Calculated properties

SrBiSbO<sub>6</sub> [P-31c], at 600 K | r2SCAN meta-GGA | κ-weighted median phonon group velocity for transport along the most conductive direction: 2.1 km/s | median relaxation time of heat-carrying phonons along the highest-κ direction: 7.1 ps
chalcopyrite AgGaS<sub>2</sub> [I-42d] | r2SCAN meta-GGA | max. thickness-shear k²: 5.0 % | maximum clamped-film piezoelectric constant e<sub>31</sub>,f: 0.35 C m⁻² | maximum harvesting FOM (e<sub>31</sub>,f)²/(ε_0ε_r): 1.5 GPa
Li3CrO4 [P212121] | r2SCAN+U and HSE06 | electronic part of the relative permittivity (ε<sub>el</sub>): 3.06 | ionic part of the relative permittivity: 4.20 | refractive index (RI): 1.75 | Δn: 0.042 | reflectance in the transparent region below the gap: 0.074 | electronic polarisability: 8.28 Å³ per formula unit
CaGa<sub>2</sub>O<sub>4</sub> [Pna2<sub>1</sub>], at 600 K | r2SCAN meta-GGA | lattice thermal conductivity κ<sub>L</sub> of an individual 100 nm crystallite along the a axis: 1.3 W/m-K | single-grain lattice thermal conductivity κ<sub>l</sub> (b axis, 100 nm grain): 1.2 W/m-K | κ<sub>L</sub> along c in a single 100 nm grain: 1.5 W/m-K
CaMgF4 [C2/c] | r2SCAN meta-GGA | F a-axis RMS displacement at 298 K: 0.096 Å | √⟨u_b²⟩ of F at 298 K: 0.099 Å | rms displacement of F along c at 298 K: 0.100 Å
HoIrSn [P-62m] | r2SCAN meta-GGA | electron-phonon coupling strength: 0.72 | relative contribution of the three lowest phonon branches to λ: 33 % | T<sub>c</sub> (superconducting, no 4f moments): 2.9 K | anisotropic superconducting T<sub>c</sub> neglecting 4f magnetic moments: 3.7 K | T<sub>c</sub> (McMillan, no 4f moments): 3.2 K | critical temperature T<sub>c</sub> from the Allen–Dynes formula with the 4f electrons treated as nonmagnetic: 3.4 K
HgSnSe [P3m1] | r2SCAN+rVV10 | calculated energy band gap: 0.00 eV
LiNbO3-type PbZnO3 [R3c], at 600 K | r2SCAN meta-GGA | lattice contribution to the thermal conductivity: 2.7 W/m-K | isotopically pure lattice thermal conductivity: 2.7 W/m-K | polycrystalline lattice thermal conductivity (100 nm grain size): 2.2 W/m-K | lattice contribution to the thermal diffusivity: 0.85 mm²/s | C<sub>V</sub>: 3.22 MJ/(m³ K) | heat-capacity-weighted relative anharmonic linewidth (% of phonon frequency): 6.8
SrCaTi<sub>2</sub>N<sub>4</sub> [P4mm] | r2SCAN meta-GGA | maximum phonon wavenumber: 872 cm-1 | highest LO phonon frequency at Γ: 872 cm-1 | arithmetic mean of the phonon frequencies: 357 cm-1 | θ<sub>D</sub> (from mean phonon frequency): 686 K | width of the widest forbidden frequency range between phonon bands: 0 cm-1 | phonon zero-point energy E<sub>ZP</sub>: 66.5 meV/atom
ZrNF [R-3m] | HSE06 hybrid DFT | electronic part of the relative permittivity (ε<sub>el</sub>): 5.09 | refractive index (RI): 2.26 | Δn: 0.346 | reflectance in the transparent region below the gap: 0.149 | electronic polarisability: 4.87 Å³ per formula unit
BaNd<sub>2</sub>PtO<sub>5</sub> [P4/mbm], at 300 K | r2SCAN meta-GGA | lattice contribution to the thermal conductivity: 3.0 W/m-K | isotopically pure lattice thermal conductivity: 3.0 W/m-K | polycrystalline lattice thermal conductivity (100 nm grain size): 2.5 W/m-K | lattice contribution to the thermal diffusivity: 1.3 mm²/s | C<sub>V</sub>: 2.31 MJ/(m³ K) | heat-capacity-weighted relative anharmonic linewidth (% of phonon frequency): 2.9
NiInCr<sub>4</sub>S<sub>8</sub> [F-43m] | r2SCAN meta-GGA | volume: 18.1 A^3/atom